First-principles data

Task: estimate the transition-state theory on r2SCAN+rVV10 (no better than guessing on published processes) result for the initial uptake of tricarbonyl(1,3-cyclohexadiene)ruthenium after the inhibitor aniline (100 Pa; a full layer wherever it stays) on bare Ru(0001) versus amorphous SiO2 with 4.1 OH per nm² (precursor at 10 Pa) (remark: this method missed its lab check on sticking probabilities; first steps on ideal surfaces, not a film's selectivity; one patch of a glass that a learned potential made; the limits are for a further step that takes 1 s or no time; the slab has a lower form; this approach missed its lab check on selectivity; uptake on Ru(0001) is rough; uptake on SiO2 may be too low).
Answer: lower limit of the common logarithm of the Ru(0001)-to-SiO2 uptake-rate ratio at 150 °C 4.6, lower limit of the common logarithm of the Ru(0001)-to-SiO2 uptake-rate ratio at 250 °C 4.8, lower limit of the common logarithm of the Ru(0001)-to-SiO2 uptake-rate ratio at 350 °C 4.9, orders of magnitude by which uptake on Ru(0001) is faster than on SiO2 at 150 °C, upper limit 12.4, orders of magnitude by which uptake on Ru(0001) is faster than on SiO2 at 250 °C, upper limit 13.5 and orders of magnitude by which uptake on Ru(0001) is faster than on SiO2 at 350 °C, upper limit 12.0